First-principles data

Calculations on a neutral Ni vacancy in Pt2NiCu5 (Pbam) (32-atom cell) with r2SCAN+rVV10 yield an electronic DOS in a window of about ±0.4 eV centered on the Fermi energy of 0.667 states/eV per atom. With HSE, we obtain for Mo substituting for V in Ag3VSe4 (Pmn21) (1 in 4) (remark: doubtful) a computed maximum bandgap in the neighbourhood of the Fermi energy of 0.499 eV.